Crystal	Symmetry	Case	Method	Remark	Nuclear quadrupole coupling constant of ⁵⁵Mn [MHz]
wurtzite GaN	P63mc	As on N's site next to Mn on Ga's site, charge +2, spin 1, about C3v symmetry, nucleus: Mn with 3 N at 1.80 to 1.81 Å and 1 As at 2.23 Å, part of the defect and with the most spin	DD-PBE0 on HSE06 geometries	not checked against measurements	5.43